We ran LDA on the (110) AgPd2Sn surface (space group Fm-3m) (d_slab = 9.0 Å) and found that its computed band gap is 0.00 eV.
When the (100) surface of Rb2AsOF5 (space group I4mm) (11.8 Å film) is calculated with PBEsol+D3(BJ), the computed band gap is 3.54 eV.
When RhTi2 (space group I4/mmm) is calculated with HSEsol, the computed band gap is 0.00 eV. Experimentally, RhTi2 (phase not stated) has a band gap of 0 eV (a metal, no gap).
When the (010) Ag2Ca3Ge4 surface (space group C2/m) (d_slab = 6.5 Å) is calculated with HSE06, the computed band gap is 0.00 eV.
When SiTa (space group P2_13) is calculated with HSE06, the computed band gap is 0.00 eV.
We ran PBEsol on CoIrRu16 (space group C2/m) and found that its computed band gap is 0.00 eV.
When As2GaIn (space group P4/mmm) is calculated with HSE06, the computed band gap is 0.00 eV. In experiments on Ga0.5In0.5As (alloy, F-43m), the band gap is 0.72 eV (polycrystal, 300 K, direct, n = 5e16 to 2.5e18 cm-3, photoconductivity).
When the (11-20) AuBiIn2Sn surface (space group P3m1) (d_slab = 9.0 Å) is calculated with HSE06, the computed band gap is 0.00 eV.
When the (001) BiGePd surface (space group C2/m) (d_slab = 15.0 Å) is calculated with LDA, the computed band gap is 0.00 eV.
When Bi2La2O2TiZn (space group P-4m2) is calculated with HSEsol, the computed band gap is 0.00 eV.
We ran r2SCAN on the (11-20) MgS2Sc surface (space group R-3m) (d_slab = 9.0 Å) and found that its computed band gap is 0.00 eV.
We ran r2SCAN on a sheet of S5Ti (space group Cmcm) (3 ML) and found that its computed band gap is 0.00 eV.
When InNZr2 (space group Cmcm) is calculated with HSEsol, the computed band gap is 0.00 eV.
We ran HISS on a (100) film of Ti6RuFe (about 11 Å thick ({110} on the underlying tetragonal axes), with Co for the outermost Fe) and found that its computed band gap is 0.00 eV.
We ran PBEsol on the (100) Au5Ni surface (space group C2/m) (d_slab = 4.4 Å) and found that its computed band gap is 0.00 eV.
We ran HSE06 on the (100) MgPd2Pt5 surface (space group I4/mmm) (d_slab = 7.8 Å) and found that its computed band gap is 0.00 eV.
We ran PBEsol on Bi3SbTe2 (space group C2/c) and found that its computed band gap is 0.00 eV.
When AgCa6Pd5 (space group Cmmm) is calculated with HSE06, the computed band gap is 0.00 eV.
When the (010) Ge4Ir2LaSr surface (space group Amm2) (d_slab = 11.0 Å) is calculated with v2-sregTM, the computed band gap is 0.00 eV.
When a (111) film of TiRh3 (about 13 Å thick) is calculated with PBEsol, the computed band gap is 0.00 eV.
When the (100) Au2BaGaMg surface (space group I-4m2) (d_slab = 6.6 Å) is calculated with BEEF-vdW, the computed band gap is 0.00 eV.
We ran HSE12s on the (100) Ca2Cu2Ga surface (space group C2/c) (d_slab = 13.7 Å) and found that its computed band gap is 0.00 eV.
We ran HSE06 on the (100) Au4Pt5 surface (space group I4/mmm) (d_slab = 8.5 Å) and found that its computed band gap is 0.00 eV.
When the (110) C4NbTa2Ti surface (space group P4/mmm) (d_slab = 8.8 Å) is calculated with HSE06, the computed band gap is 0.00 eV.